Computed values

formula & symmetry & system & theory & remark & result \\
\hline
PbMgSe2 & P3m1 & at 2 GPa & CHGNet 0.3.0 (machine-learned potential) & - & atomic volume 30.0 Å3/atom \\
tetragonal Ag$_{3}$SeS$_{2}$ & P4/mmm, No. 123 & - & MACE-MPA-0 (machine-learned potential) & without LO-TO splitting & ω$_{max}$(Γ) 182 cm^-1 \\
monoclinic GdGaO$_{3}$ & C2/m, No. 12 & - & DFT-r2SCAN & - & magnetization M 1.40 Bohr magnetons per atom \\
orthorhombic ordered Zr$_{0.75}$Ti$_{0.25}$S$_{2}$ & Amm2, No. 38 & - & DFT-PBE & - & calculated density 3.969 g/cm3; mean distance to the closest neighbouring atom 2.514 angstrom; a 4.314 angstrom; b-axis lattice constant 8.833 angstrom; unit cell dimension c 12.69 angstrom; average distance from the S site to its 2 nearest neighbors 2.523 angstrom \\